crystal; method; remark; E_m of the W–vacancy complex on Rh sites, ∥ [-111] [eV]; E_m of the W–vacancy complex on Rh sites, ∥ [1-45] [eV]
W diffusion along the Σ7 (321)[-111] symmetric tilt grain boundary in fcc Rh; RPBE; the same calculation in r2SCAN missed its lab check; 1.00; 1.00